Computed values

monoclinic SbPO$_{4}$ in P2$_{1}$/m, monoclinic was studied in r²SCAN+rVV10, where its percent change in lattice parameter a per 1% change in volume equals 0.39, its axial strain ε$_{b}$ (%) at a volume strain of 1% equals 0.10 and its Δc/c (%) per 1% ΔV/V equals 0.52.
orthorhombic intermetallic NbPd$_{2}$ in Immm, orthorhombic was studied in r²SCAN, where its percent change in lattice parameter a per 1% change in volume equals 0.43, its axial strain ε$_{b}$ (%) at a volume strain of 1% equals 0.22 and its Δc/c (%) per 1% ΔV/V equals 0.35.
tetragonal CuIn$_{3}$Sb$_{2}$Te$_{2}$ in P-4m2, tetragonal was studied in r²SCAN+rVV10, where its percent change in lattice parameter a per 1% change in volume equals 0.34 and its Δc/c (%) per 1% ΔV/V equals 0.33.
rhombohedral Ti$_{2}$AlN (titanium aluminum nitride) in R3m, rhombohedral was studied in r²SCAN, where its percent change in lattice parameter a per 1% change in volume equals 0.33 and its Δc/c (%) per 1% ΔV/V equals 0.33.